Relaxed structures from a DFT study of the reaction Ti* + 2 In(CH3)3(g) → [2 In in Ti's place, with 2 CH3 adsorbed]* + Ti(CH3)4(g) at a top Ti atom (originally bonded to 5 O) on bare anatase TiO2(101)

They can include metastable forms and reference structures, such as a clean host or a free molecule. Learned potentials proposed many of the starting structures, and made any amorphous part.

A slab (C2H6In2O128Ti63), relaxed in r2SCAN+rVV10 with the first 48 atoms held:
201
Lattice="12.7285 0 0 -3.7716 12.1569 0 0 0 32.5" pbc="T T F"
O 11.499 0.903 6
O 6.255 2.423 6
O 1.01 3.942 6
O 8.494 5.462 6
O 3.249 6.982 6
O -1.995 8.501 6
O 5.488 10.021 6
O 0.244 11.54 6
O 8.688 0.63 6.66
O 3.443 2.15 6.66
O 10.927 3.67 6.66
O 5.682 5.189 6.66
O 0.438 6.709 6.66
O 7.922 8.229 6.66
O 2.677 9.748 6.66
O -2.568 11.268 6.66
Ti 2.732 0.33 6.878
Ti 10.216 1.849 6.878
Ti 4.971 3.369 6.878
Ti -0.273 4.889 6.878
Ti 7.211 6.408 6.878
Ti 1.966 7.928 6.878
Ti 9.45 9.448 6.878
Ti 4.205 10.967 6.878
Ti 12.449 0.203 7.408
O 1.151 1.494 7.402
Ti 7.205 1.722 7.408
O 8.635 3.014 7.402
Ti 1.96 3.242 7.408
O 3.39 4.533 7.402
Ti 9.444 4.762 7.408
O -1.854 6.053 7.402
Ti 4.199 6.281 7.408
O 5.63 7.573 7.402
Ti -1.045 7.801 7.408
O 0.385 9.092 7.402
Ti 6.439 9.32 7.408
O 7.869 10.612 7.402
Ti 1.194 10.84 7.408
O 2.624 12.132 7.402
O 10.98 1.286 8.378
O 5.735 2.806 8.378
O 0.491 4.326 8.378
O 7.974 5.845 8.378
O 2.73 7.365 8.378
O -2.515 8.884 8.378
O 4.969 10.404 8.378
O -0.276 11.924 8.378
O 7.55 1.469 9.449
O 2.304 2.991 9.447
O 4.542 6.03 9.45
O -3.708 12.108 9.445
O 9.789 4.509 9.45
O -0.7 7.547 9.451
O 6.779 9.068 9.452
O 1.539 10.582 9.459
Ti 11.384 0.988 10.321
Ti 6.135 2.511 10.319
Ti 0.897 4.028 10.321
Ti 8.38 5.546 10.324
Ti 3.131 7.07 10.325
Ti -2.109 8.584 10.323
Ti 5.367 10.103 10.324
Ti 0.143 11.614 10.313
O 4.7 1.226 10.376
O -0.546 2.744 10.381
O 6.94 4.265 10.38
O 1.693 5.785 10.381
O 9.177 7.303 10.381
O 3.93 8.824 10.387
O -1.312 10.341 10.377
O 6.17 11.862 10.379
O 2.371 0.596 10.924
O 9.859 2.112 10.935
O 4.616 3.633 10.924
O -0.632 5.152 10.928
O 6.853 6.672 10.928
O 1.608 8.189 10.944
O 9.091 9.71 10.924
O 3.847 11.229 10.937
Ti 8.432 0.82 10.983
Ti 3.184 2.332 10.982
Ti 10.67 3.862 10.987
Ti 5.423 5.383 10.983
Ti 0.177 6.9 10.993
Ti 7.663 8.422 10.985
Ti 2.423 9.936 11.034
Ti -2.821 11.459 10.978
O 12.239 0.353 11.841
O 6.999 1.881 11.846
O 1.752 3.399 11.843
O 9.239 4.915 11.847
O 3.994 6.439 11.848
O -1.256 7.951 11.846
O 0.978 11.004 11.844
O 6.223 9.471 11.85
O 3.535 2.098 12.945
O -2.489 11.2 12.942
O 8.77 0.565 12.956
O 11.019 3.613 12.958
O 5.764 5.13 12.953
O 0.514 6.635 12.964
O 8.001 8.167 12.951
O 2.749 9.699 12.986
Ti 12.587 0.109 13.802
Ti 7.327 1.633 13.792
O 0.66 1.857 13.85
Ti 2.092 3.147 13.802
Ti 9.581 4.662 13.815
Ti 4.328 6.185 13.813
Ti -0.905 7.703 13.817
Ti 6.562 9.215 13.813
Ti 1.342 10.734 13.802
O 5.91 0.343 13.862
O 8.152 3.37 13.866
O 2.908 4.889 13.879
O 10.396 6.405 13.875
O 5.135 7.935 13.907
O -0.107 9.452 13.86
O 7.382 10.966 13.872
O 11.072 1.22 14.409
O 5.827 2.743 14.423
O 0.585 4.257 14.441
O 8.068 5.778 14.407
O 2.811 7.297 14.402
O -2.428 8.817 14.413
O 5.062 10.338 14.447
O -0.199 11.868 14.408
Ti 4.377 1.449 14.466
Ti -0.859 2.976 14.478
Ti 6.622 4.503 14.47
Ti 1.38 6.019 14.493
Ti 8.867 7.537 14.465
Ti -1.621 10.581 14.458
Ti 5.867 12.085 14.464
Ti 3.627 9.04 14.599
O 2.956 2.475 15.334
O 7.454 8.557 15.349
O -3.026 11.628 15.335
O 8.228 0.982 15.353
O 10.456 4 15.359
O 5.222 5.535 15.354
O -0.019 7.069 15.362
O 2.145 10.147 15.371
O 4.781 1.161 16.421
O -0.454 2.657 16.432
O 7.056 4.204 16.414
O 1.808 5.742 16.44
O 9.282 7.222 16.41
O 3.864 8.8 16.448
O -1.233 10.265 16.413
O 6.285 11.832 16.426
Ti 8.527 0.739 17.31
O 4.123 3.958 17.317
Ti 2.507 9.884 17.35
O 8.613 10.088 17.315
O 1.874 0.942 17.379
Ti 3.307 2.239 17.359
O 9.403 2.44 17.433
Ti 10.826 3.759 17.395
Ti 5.564 5.222 17.389
O -1.095 5.497 17.388
Ti 0.335 6.795 17.402
O 6.426 6.97 17.437
Ti 7.827 8.304 17.372
Ti -2.684 11.354 17.369
O 3.327 11.639 17.361
O 1.127 8.551 17.455
Ti 5.526 0.62 17.938
Ti 0.311 2.1 17.933
Ti 7.823 3.637 17.909
Ti 2.541 5.118 17.948
Ti 10.053 6.669 17.91
Ti -0.472 9.709 17.915
Ti 7.067 11.228 17.902
O 7.093 1.829 18.097
O 9.343 4.847 18.149
O -1.162 7.88 18.14
O 1.015 10.971 18.111
O 12.327 0.282 18.193
O 1.838 3.311 18.162
In 4.813 8.132 18.181
O 6.461 9.452 18.231
O 4.08 6.187 18.316
O 4.246 1.58 18.795
O 11.769 3.063 18.813
O 6.509 4.504 18.804
O 1.252 6.076 18.817
O 8.799 7.641 18.792
O -1.76 10.644 18.794
O 5.626 12.045 18.824
O 3.434 9.468 18.947
In 4.331 10.942 20.295
H 6.627 1.127 20.429
H 1.754 11.869 20.42
C 6.477 0.107 20.782
H 6.576 9.44 20.791
C 5.73 9.744 21.407
H 5.222 8.853 21.778
H 6.393 0.153 21.869
H 6.103 10.301 22.266

A slab (C2H6In2O128Ti63), relaxed in r2SCAN+rVV10 with the first 48 atoms held:
201
Lattice="12.7285 0 0 -3.7716 12.1569 0 0 0 32.5" pbc="T T F"
O 11.499 0.903 6
O 6.255 2.423 6
O 1.01 3.942 6
O 8.494 5.462 6
O 3.249 6.982 6
O -1.995 8.501 6
O 5.488 10.021 6
O 0.244 11.54 6
O 8.688 0.63 6.66
O 3.443 2.15 6.66
O 10.927 3.67 6.66
O 5.682 5.189 6.66
O 0.438 6.709 6.66
O 7.922 8.229 6.66
O 2.677 9.748 6.66
O -2.568 11.268 6.66
Ti 2.732 0.33 6.878
Ti 10.216 1.849 6.878
Ti 4.971 3.369 6.878
Ti -0.273 4.889 6.878
Ti 7.211 6.408 6.878
Ti 1.966 7.928 6.878
Ti 9.45 9.448 6.878
Ti 4.205 10.967 6.878
Ti 12.449 0.203 7.408
O 1.151 1.494 7.402
Ti 7.205 1.722 7.408
O 8.635 3.014 7.402
Ti 1.96 3.242 7.408
O 3.39 4.533 7.402
Ti 9.444 4.762 7.408
O -1.854 6.053 7.402
Ti 4.199 6.281 7.408
O 5.63 7.573 7.402
Ti -1.045 7.801 7.408
O 0.385 9.092 7.402
Ti 6.439 9.32 7.408
O 7.869 10.612 7.402
Ti 1.194 10.84 7.408
O 2.624 12.132 7.402
O 10.98 1.286 8.378
O 5.735 2.806 8.378
O 0.491 4.326 8.378
O 7.974 5.845 8.378
O 2.73 7.365 8.378
O -2.515 8.884 8.378
O 4.969 10.404 8.378
O -0.276 11.924 8.378
O 2.304 2.991 9.447
O 9.789 4.508 9.45
O -3.708 12.107 9.444
O 7.549 1.469 9.45
O 4.542 6.031 9.45
O -0.699 7.548 9.452
O 6.78 9.068 9.451
O 1.54 10.583 9.458
Ti 11.386 0.988 10.321
Ti 6.139 2.509 10.318
Ti 0.898 4.028 10.32
Ti 8.381 5.546 10.324
Ti 3.134 7.068 10.325
Ti -2.106 8.584 10.323
Ti 5.37 10.101 10.324
Ti 0.145 11.614 10.312
O 4.702 1.225 10.377
O -0.544 2.744 10.38
O 6.941 4.263 10.381
O 1.694 5.785 10.382
O 9.178 7.302 10.381
O 3.931 8.823 10.387
O -1.31 10.34 10.378
O 6.17 11.861 10.379
O 2.372 0.595 10.924
O 9.86 2.112 10.934
O 4.616 3.633 10.923
O -0.631 5.151 10.928
O 6.854 6.671 10.928
O 1.609 8.189 10.944
O 9.091 9.71 10.924
O 3.847 11.23 10.937
Ti 8.433 0.817 10.984
Ti 3.185 2.333 10.982
Ti 10.67 3.86 10.986
Ti 5.424 5.38 10.984
Ti 0.179 6.898 10.994
Ti 7.665 8.421 10.986
Ti 2.423 9.934 11.035
Ti -2.819 11.459 10.977
O 12.24 0.353 11.84
O 6.999 1.879 11.847
O 1.754 3.399 11.843
O 9.239 4.914 11.847
O 3.995 6.438 11.848
O -1.254 7.951 11.848
O 0.979 11.003 11.844
O 6.224 9.469 11.851
O 3.536 2.097 12.945
O -2.487 11.199 12.942
O 8.771 0.563 12.956
O 11.02 3.612 12.957
O 5.766 5.129 12.953
O 0.516 6.634 12.963
O 8.002 8.166 12.952
O 2.75 9.698 12.985
Ti 12.589 0.108 13.802
Ti 7.328 1.633 13.792
Ti 2.093 3.146 13.802
Ti 9.582 4.661 13.814
Ti 4.329 6.183 13.812
Ti -0.905 7.702 13.816
Ti 6.564 9.214 13.815
Ti 1.342 10.733 13.801
O 5.911 0.342 13.863
O 0.663 1.855 13.852
O 8.154 3.368 13.867
O 2.91 4.887 13.88
O 10.398 6.404 13.876
O 5.137 7.933 13.907
O -0.106 9.45 13.859
O 7.384 10.965 13.872
O 11.073 1.219 14.41
O 5.829 2.742 14.423
O 0.586 4.255 14.441
O 8.069 5.777 14.408
O 2.812 7.296 14.401
O -2.427 8.816 14.414
O 5.063 10.336 14.446
O -0.199 11.867 14.407
Ti 4.378 1.448 14.466
Ti -0.859 2.975 14.477
Ti 6.622 4.502 14.471
Ti 1.38 6.018 14.493
Ti 8.867 7.536 14.467
Ti -1.621 10.58 14.459
Ti 5.869 12.084 14.464
Ti 3.629 9.038 14.597
O 2.958 2.473 15.335
O -3.024 11.627 15.335
O 8.229 0.98 15.353
O 10.459 3.999 15.359
O 5.225 5.534 15.354
O -0.017 7.066 15.362
O 7.455 8.555 15.351
O 2.147 10.145 15.37
O 4.784 1.16 16.42
O -0.452 2.655 16.431
O 7.059 4.201 16.415
O 1.811 5.739 16.439
O 9.284 7.22 16.412
O 3.866 8.799 16.447
O -1.231 10.264 16.414
O 6.287 11.828 16.424
Ti 8.53 0.737 17.308
O 4.125 3.956 17.316
Ti 2.509 9.883 17.347
O 8.617 10.086 17.316
O 1.877 0.939 17.379
Ti 3.309 2.236 17.359
O 9.406 2.439 17.431
Ti 10.827 3.757 17.394
Ti 5.567 5.219 17.39
O -1.093 5.495 17.387
Ti 0.338 6.794 17.402
O 6.43 6.968 17.44
Ti 7.831 8.302 17.378
Ti -2.681 11.352 17.372
O 3.329 11.637 17.36
O 1.129 8.55 17.455
Ti 5.529 0.618 17.936
Ti 0.312 2.099 17.933
Ti 7.824 3.634 17.91
Ti 2.544 5.117 17.948
Ti 10.057 6.666 17.91
Ti -0.469 9.707 17.915
Ti 7.069 11.226 17.901
O 7.096 1.826 18.1
O 9.345 4.844 18.149
O -1.159 7.878 18.141
O 1.017 10.97 18.11
O 12.33 0.28 18.194
O 1.84 3.309 18.161
In 4.816 8.131 18.178
O 6.464 9.452 18.236
O 4.082 6.186 18.313
O 4.248 1.577 18.795
O 11.77 3.061 18.813
O 6.51 4.502 18.804
O 1.254 6.076 18.816
O 8.803 7.637 18.794
O -1.757 10.642 18.796
O 5.631 12.048 18.82
O 3.436 9.464 18.946
In 4.349 10.924 20.289
H 1.787 11.895 20.39
H 6.693 1.126 20.478
C 6.51 0.099 20.792
H 5.875 8.739 20.973
H 6.805 10.215 21.223
C 5.819 9.764 21.345
H 6.392 0.104 21.877
H 5.581 9.727 22.408

A slab (C2H6In2O128Ti63), relaxed in r2SCAN+rVV10 with the first 48 atoms held:
201
Lattice="12.7285 0 0 -3.7716 12.1569 0 0 0 32.5" pbc="T T F"
O 11.499 0.903 6
O 6.255 2.423 6
O 1.01 3.942 6
O 8.494 5.462 6
O 3.249 6.982 6
O -1.995 8.501 6
O 5.488 10.021 6
O 0.244 11.54 6
O 8.688 0.63 6.66
O 3.443 2.15 6.66
O 10.927 3.67 6.66
O 5.682 5.189 6.66
O 0.438 6.709 6.66
O 7.922 8.229 6.66
O 2.677 9.748 6.66
O -2.568 11.268 6.66
Ti 2.732 0.33 6.878
Ti 10.216 1.849 6.878
Ti 4.971 3.369 6.878
Ti -0.273 4.889 6.878
Ti 7.211 6.408 6.878
Ti 1.966 7.928 6.878
Ti 9.45 9.448 6.878
Ti 4.205 10.967 6.878
Ti 12.449 0.203 7.408
O 1.151 1.494 7.402
Ti 7.205 1.722 7.408
O 8.635 3.014 7.402
Ti 1.96 3.242 7.408
O 3.39 4.533 7.402
Ti 9.444 4.762 7.408
O -1.854 6.053 7.402
Ti 4.199 6.281 7.408
O 5.63 7.573 7.402
Ti -1.045 7.801 7.408
O 0.385 9.092 7.402
Ti 6.439 9.32 7.408
O 7.869 10.612 7.402
Ti 1.194 10.84 7.408
O 2.624 12.132 7.402
O 10.98 1.286 8.378
O 5.735 2.806 8.378
O 0.491 4.326 8.378
O 7.974 5.845 8.378
O 2.73 7.365 8.378
O -2.515 8.884 8.378
O 4.969 10.404 8.378
O -0.276 11.924 8.378
O 7.55 1.467 9.448
O 2.304 2.992 9.446
O 9.788 4.509 9.449
O -0.699 7.548 9.449
O -3.709 12.106 9.446
O 4.541 6.03 9.453
O 6.781 9.069 9.453
O 1.541 10.584 9.459
Ti 11.386 0.983 10.322
Ti 6.138 2.504 10.322
Ti 0.9 4.027 10.321
Ti 8.379 5.547 10.323
Ti 3.131 7.075 10.32
Ti -2.107 8.588 10.322
Ti 5.364 10.107 10.32
Ti 0.156 11.605 10.311
O 4.701 1.225 10.378
O -0.544 2.744 10.38
O 6.939 4.264 10.38
O 1.696 5.785 10.38
O 9.177 7.303 10.379
O 3.935 8.822 10.389
O -1.311 10.34 10.378
O 6.172 11.859 10.38
O 2.369 0.597 10.92
O 9.858 2.112 10.929
O 4.617 3.633 10.93
O -0.63 5.152 10.929
O 6.853 6.671 10.928
O 1.609 8.19 10.936
O 9.092 9.708 10.93
O 3.849 11.229 10.936
Ti 8.431 0.823 10.986
Ti 3.183 2.328 10.981
Ti 10.672 3.859 10.981
Ti 5.425 5.375 10.982
Ti 0.179 6.898 10.987
Ti 7.668 8.42 10.981
Ti -2.815 11.463 10.98
Ti 2.425 9.935 11.059
O 12.237 0.352 11.843
O 7.003 1.878 11.843
O 1.756 3.401 11.843
O 9.237 4.916 11.847
O -1.252 7.949 11.843
O 0.977 11 11.845
O 3.994 6.443 11.853
O 6.224 9.47 11.853
O 3.527 2.088 12.943
O 11.016 3.604 12.95
O -2.485 11.206 12.943
O 8.776 0.566 12.958
O 5.77 5.14 12.956
O 0.526 6.644 12.959
O 7.994 8.159 12.957
O 2.753 9.692 12.984
Ti 12.583 0.097 13.805
Ti 7.335 1.611 13.809
Ti 2.1 3.147 13.805
Ti 9.582 4.661 13.81
Ti 4.319 6.212 13.792
Ti -0.9 7.71 13.81
Ti 6.541 9.227 13.792
Ti 1.365 10.715 13.819
O 5.914 0.337 13.861
O 0.666 1.851 13.856
O 8.151 3.373 13.864
O 2.914 4.894 13.881
O 10.388 6.409 13.865
O 5.145 7.931 13.917
O -0.103 9.445 13.862
O 7.384 10.96 13.881
O 11.073 1.215 14.424
O 5.822 2.741 14.395
O 0.586 4.257 14.423
O 2.818 7.299 14.43
O -2.427 8.821 14.395
O 5.058 10.34 14.43
O -0.196 11.865 14.41
Ti 4.378 1.441 14.459
Ti -0.85 2.968 14.461
Ti 6.628 4.483 14.451
O 8.076 5.77 14.455
Ti 1.379 6.017 14.486
Ti 8.877 7.535 14.451
Ti -1.613 10.585 14.458
Ti 5.856 12.094 14.486
Ti 3.624 9.051 14.671
O 2.974 2.487 15.338
O 10.469 4.006 15.346
O -3.028 11.616 15.338
O 8.224 0.978 15.355
O 5.23 5.545 15.365
O -0.031 7.05 15.355
O 7.448 8.555 15.366
O 2.155 10.133 15.369
O 4.8 1.163 16.412
O -0.441 2.667 16.416
O 6.987 4.13 16.412
O 1.792 5.722 16.436
O 9.321 7.295 16.412
O -1.223 10.264 16.412
O 6.26 11.786 16.436
O 3.926 8.828 16.484
Ti 5.53 5.274 17.298
Ti 7.797 8.35 17.299
Ti 8.565 0.69 17.395
O 1.896 0.945 17.366
Ti 3.33 2.223 17.369
O 9.376 2.468 17.385
Ti 10.816 3.753 17.366
O 4.16 3.95 17.352
O -1.113 5.507 17.384
Ti 0.344 6.808 17.394
O 6.398 7.006 17.432
O 1.085 8.541 17.412
O 8.654 10.049 17.352
Ti -2.67 11.355 17.369
O 3.358 11.626 17.412
Ti 2.54 9.849 17.482
Ti 5.548 0.596 17.917
Ti 0.318 2.108 17.917
Ti 7.817 3.586 17.873
Ti 2.536 5.113 17.942
Ti 10.085 6.664 17.873
Ti -0.46 9.717 17.916
Ti 7.062 11.256 17.942
O 9.331 4.846 18.09
O 1.015 10.972 18.131
O 12.357 0.288 18.163
O 7.089 1.831 18.17
O 1.853 3.305 18.163
O -1.183 7.88 18.17
O 4.08 6.192 18.259
In 4.818 8.17 18.301
O 6.488 9.461 18.259
O 9.531 0.028 18.812
O 4.27 1.552 18.796
O 11.758 3.057 18.789
O 6.64 4.682 18.83
O 1.263 6.081 18.811
O 8.689 7.467 18.829
O -1.751 10.656 18.796
O 3.272 9.309 18.982
In 7.474 6.213 20.202
H 4.831 7.026 20.551
H 5.907 8.491 20.553
H 9.528 4.467 20.698
C 5.804 7.439 20.837
C 8.963 5.151 21.33
H 9.655 5.866 21.776
H 5.802 7.439 21.929
H 8.489 4.585 22.132

A slab (C2H6In2O128Ti63), relaxed in r2SCAN+rVV10 with the first 48 atoms held:
201
Lattice="12.7285 0 0 -3.7716 12.1569 0 0 0 32.5" pbc="T T F"
O 11.499 0.903 6
O 6.255 2.423 6
O 1.01 3.942 6
O 8.494 5.462 6
O 3.249 6.982 6
O -1.995 8.501 6
O 5.488 10.021 6
O 0.244 11.54 6
O 8.688 0.63 6.66
O 3.443 2.15 6.66
O 10.927 3.67 6.66
O 5.682 5.189 6.66
O 0.438 6.709 6.66
O 7.922 8.229 6.66
O 2.677 9.748 6.66
O -2.568 11.268 6.66
Ti 2.732 0.33 6.878
Ti 10.216 1.849 6.878
Ti 4.971 3.369 6.878
Ti -0.273 4.889 6.878
Ti 7.211 6.408 6.878
Ti 1.966 7.928 6.878
Ti 9.45 9.448 6.878
Ti 4.205 10.967 6.878
Ti 12.449 0.203 7.408
O 1.151 1.494 7.402
Ti 7.205 1.722 7.408
O 8.635 3.014 7.402
Ti 1.96 3.242 7.408
O 3.39 4.533 7.402
Ti 9.444 4.762 7.408
O -1.854 6.053 7.402
Ti 4.199 6.281 7.408
O 5.63 7.573 7.402
Ti -1.045 7.801 7.408
O 0.385 9.092 7.402
Ti 6.439 9.32 7.408
O 7.869 10.612 7.402
Ti 1.194 10.84 7.408
O 2.624 12.132 7.402
O 10.98 1.286 8.378
O 5.735 2.806 8.378
O 0.491 4.326 8.378
O 7.974 5.845 8.378
O 2.73 7.365 8.378
O -2.515 8.884 8.378
O 4.969 10.404 8.378
O -0.276 11.924 8.378
O 2.305 2.989 9.449
O 9.788 4.509 9.449
O -3.707 12.107 9.449
O 7.548 1.469 9.45
O 4.543 6.029 9.453
O -0.701 7.549 9.45
O 6.782 9.067 9.452
O 1.54 10.586 9.452
Ti 11.387 0.987 10.323
Ti 6.141 2.508 10.321
Ti 0.898 4.026 10.322
Ti 8.378 5.547 10.323
Ti 3.136 7.066 10.325
Ti -2.11 8.585 10.321
Ti 5.375 10.105 10.325
Ti 0.137 11.619 10.307
O 4.699 1.226 10.378
O -0.544 2.743 10.381
O 6.938 4.265 10.38
O 1.695 5.783 10.381
O 9.176 7.303 10.381
O 3.933 8.823 10.383
O -1.312 10.342 10.378
O 6.173 11.861 10.381
O 2.373 0.594 10.932
O 9.859 2.113 10.928
O 4.614 3.634 10.927
O -0.631 5.151 10.928
O 6.854 6.671 10.936
O 1.608 8.19 10.933
O 9.091 9.71 10.927
O 3.848 11.231 10.932
Ti 8.431 0.82 10.989
Ti 3.186 2.336 10.986
Ti 10.668 3.86 10.984
Ti 5.422 5.38 10.99
Ti 0.18 6.898 10.989
Ti 7.663 8.421 10.99
Ti 2.428 9.931 11.015
Ti -2.822 11.459 10.986
O 12.24 0.355 11.846
O 6.998 1.881 11.846
O 1.754 3.398 11.846
O 9.238 4.915 11.845
O -1.257 7.952 11.846
O 0.979 10.999 11.836
O 3.994 6.44 11.851
O 6.227 9.47 11.85
O 8.775 0.571 12.954
O 3.536 2.098 12.954
O 11.013 3.607 12.955
O 5.761 5.126 12.961
O 0.521 6.644 12.954
O 8.006 8.172 12.961
O 2.751 9.694 12.97
O -2.49 11.194 12.954
Ti 12.585 0.106 13.811
Ti 7.335 1.627 13.807
Ti 2.094 3.143 13.811
Ti 9.576 4.665 13.81
Ti 4.331 6.185 13.82
Ti -0.916 7.706 13.807
Ti 6.571 9.224 13.82
Ti 1.326 10.744 13.77
O 5.904 0.343 13.855
O 0.662 1.854 13.86
O 8.147 3.375 13.867
O 2.908 4.89 13.879
O 10.385 6.413 13.867
O 5.136 7.936 13.902
O -0.112 9.453 13.855
O 7.386 10.967 13.879
O 11.072 1.218 14.429
O 5.828 2.739 14.445
O 0.583 4.258 14.429
O 8.063 5.78 14.415
O 2.814 7.302 14.414
O -2.424 8.816 14.445
O 5.054 10.343 14.414
O -0.2 11.868 14.401
Ti 4.379 1.452 14.475
Ti -0.863 2.978 14.475
Ti 6.62 4.499 14.481
Ti 1.379 6.017 14.479
Ti 8.858 7.538 14.481
Ti -1.624 10.581 14.475
Ti 5.857 12.094 14.479
Ti 3.633 9.045 14.56
O 8.223 0.98 15.345
O 2.963 2.478 15.347
O -0.033 7.05 15.345
O 2.143 10.141 15.342
O -3.023 11.629 15.347
O 10.46 4.013 15.351
O 5.221 5.545 15.361
O 7.446 8.563 15.361
O 4.771 1.129 16.436
O -0.45 2.674 16.429
O 7.047 4.212 16.426
O 1.798 5.741 16.428
O 9.259 7.214 16.426
O -1.199 10.302 16.436
O 6.244 11.775 16.427
O 3.905 8.843 16.451
O 4.12 3.972 17.33
Ti 2.522 9.862 17.262
O 8.622 10.081 17.331
Ti 8.559 0.717 17.366
O 1.883 0.955 17.397
Ti 3.313 2.245 17.384
O 9.379 2.463 17.388
Ti 10.81 3.756 17.389
Ti 5.562 5.252 17.402
O -1.108 5.506 17.389
Ti 0.317 6.806 17.366
Ti 7.826 8.326 17.402
O 1.073 8.586 17.365
Ti -2.697 11.365 17.383
O 3.312 11.624 17.365
O 6.407 7 17.458
Ti 5.56 0.64 17.944
Ti 0.31 2.114 17.93
Ti 7.808 3.636 17.919
Ti 2.537 5.139 17.941
Ti 10.035 6.659 17.919
Ti -0.498 9.694 17.944
Ti 7.038 11.248 17.941
O 7.083 1.825 18.136
O -1.178 7.888 18.136
O 12.334 0.295 18.173
O 1.838 3.326 18.173
O 9.333 4.844 18.162
In 4.807 8.178 18.231
O 4.068 6.215 18.31
O 6.464 9.467 18.31
O 1.058 10.941 18.319
O 9.49 0.032 18.796
O 4.266 1.583 18.815
O 11.753 3.062 18.807
O 6.502 4.526 18.811
O 1.247 6.12 18.796
O 8.798 7.642 18.811
O -1.782 10.65 18.815
O 3.252 9.325 18.938
H 7.658 0.024 20.394
H 0.721 7.868 20.403
In 1.945 10.288 20.37
H 6.09 0.81 20.766
H -0.503 9.13 20.752
C 0.52 8.795 20.94
C 2.948 12.091 20.94
H 0.609 8.613 22.01
H 3.161 12.052 22.008
